DFT results

According to r²SCAN+rVV10//rev-vdW-DF2, Ni(dmap)2 adsorbed on Ni/Si-terminated NiSi(111) precovered with 3.9 I per nm² (1.54 nm² cell, dmap: 1-dimethylamino-2-propoxide) (remark: the same calculation in rev-vdW-DF2 missed its lab check on clean surfaces) has a ΔE_ads (negative for stable adsorption) of -4.16 eV.
According to RPBE//rev-vdW-DF2, the reaction Mo((CH3)3CN)2(N(CH3)2)2* → Mo((CH3)3CN)2(N(CH3)2)* + N(CH3)2* on Mo(321) precovered with 3.0 N(CH3)2 per nm² (1.67 nm² cell) (remark: the program warned about an electronic state; an adsorbed state may be short-lived; the reactant is unbound in this method, so this means little) has an activation energy (E_a) relative to the adsorbed reactant state of 6.21 eV.
At the HSE06 level, silicon-site boron complexed with a silicon antisite on the hafnium site in HfSiO₄ (I4₁/amd) (in its lowest form at each charge) (remark: not checked against measurements) shows a relaxation volume for q = -2, E_F at the VBM of -2.3 Å^3 and a relaxation volume ΔV_rel of the -2 charge state, Fermi energy at the conduction band edge of -10.2 Å^3.
According to harmonic transition-state theory on rev-vdW-DF2, the dissociative step H₂* → 2 H* on the Ru(101̄5) slab precovered to 1.8 dmpd nm⁻² (1.69 nm² cell, dmpd: 2,4-dimethylpentadienyl) (remark: this method missed its lab check on clean surfaces' barriers; an adsorbed state may be short-lived; it may split as it lands) has a log10(k_f/s⁻¹) at 200 °C of 13.0, a log10(k_f/s⁻¹) at 300 °C of 13.1 and a log10(k_f/s⁻¹) at 400 °C of 13.0.
According to r²SCAN on HSE06 geometries, Ti on Hf's site next to interstitial H in HfZrO4 (Pc) (polar orthorhombic phase, Hf and Zr in alternate (001) planes, charge 0, spin 1/2, about C1 symmetry, nucleus: O with 1 Hf at 2.03 Å, 1 Zr at 2.12 Å, 1 H at 2.14 Å and 1 Ti at 2.15 Å, 2.15 Å from the atom with the most spin) (remark: in a test radical the isotropic part was over 25% off the all-electron value) has a ¹⁷O Fermi contact term of 0.34 MHz and a uniaxial hyperfine constant b of the oxygen-17 nucleus (A∥ = a + 2b) of -1.28 MHz.
At the BEEF-vdW on rev-vdW-DF2 geometries level, an ordered monolayer of the phosphonic acid C12H11O3P (R-PO(OH)2 → RPO3H* + H*, R = biphenyl-4-yl, H* on a surface anion) on bare AlN(10-10) (4.32 molecules per nm², 2 per cell) (remark: this kind of calculation missed its lab check; such changes were mostly too negative; protons moved, so the layer isn't quite the equation's product; the molecules pull a cation off the surface, and may etch it) shows a ΔWF upon coating (vacuum-level offset, band bending not included) of -1.33 eV.
At the HSE06 level, a nickel interstitial defect in sapphire (Al₂O₃) (charge +1, spin 1/2, about Ci symmetry, nucleus: Al with 6 O at 1.84 to 2.01 Å and 1 Ni at 2.18 Å, 2.18 Å from the atom with the most spin, mean of 2 alike) (remark: the isotropic part lacks core polarization) shows a ²⁷Al isotropic hyperfine coupling constant of -15.7 MHz and a ²⁷Al anisotropic hyperfine constant b (A∥ = a + 2b) of 0.91 MHz.
According to PBEsol, the band of the bend of OH bonded to Si (mixed with the Si-O stretch of OH bonded to Si; motion of the slab's own bonds; the higher in wavenumber of 2 such; one mode per cell) at the reacting site after the step Mo(CO)6 → Mo(CO)5* + CO on α-cristobalite SiO2(101) with 4.9 single silanols per nm² (1.6 nm² cell) (remark: not checked against measurements; the product may have lower forms) has a per-cell infrared absorption intensity for light polarized normal to the surface of 1.2 km/mol.
According to r²SCAN+rVV10, a C atom (in C2H6In; bonded to 3 H and In; one of 2 alike) of the adsorbed product of the step Ge-H* + InMe3 → Ge-InMe2* + CH4 on Ge(100)-(2×1) with the dangling bond of every dimer atom saturated by one H (coverage 0.78 per nm²) (remark: the product may have lower forms) has a C–H bond length of 1.09 angstrom, a C–In bond length of 2.16 angstrom and a vertical position with respect to the top non-H surface atom prior to adsorption of 2.7 angstrom.
According to PBE0-D3(BJ)/SMD//B3LYP-D4, the aqueous cleavage of the Si-O bond of Si(OH)3-OH by acid hydrolysis with H3O⁺ (no further explicit waters, etchant at 1 mol/L, associative path) (remark: this method missed its lab check; with so few waters the barrier may be far off) has an effective activation Gibbs energy at 25 °C (maximum rise above the lowest preceding minimum, reactants included) of 52.3 kJ/mol and a decadic logarithm of the Eyring–Polanyi rate per bond in s⁻¹ at 25 °C with etchant at 1 mol dm⁻³ of 3.6.
At the r2SCAN level, an extra Ag atom in phosphosilicate glass with one P to eight Si (mean over cells' lowest sites) (remark: not checked against measurements; the glass is a bond-switching model) shows a transition level ε(1+/1-) measured from the VBM of 4.09 eV.
At the r²SCAN+rVV10 level, an unsupported orthorhombic TiO₂(110) film (α-PbO₂ type, Pbcn, 4 cation layers) (indexed on a 4.5 × 5.5 × 4.9 Å cell, with 2 HF taken up on each face per 35 Å² cell) (remark: not checked against measurements) shows a mean cation q_Bader (cation layer 1 from the surface, two-face average) of 2.38 e and a mean cation q_Bader (cation layer 2 from the surface, two-face average) of 2.35 e.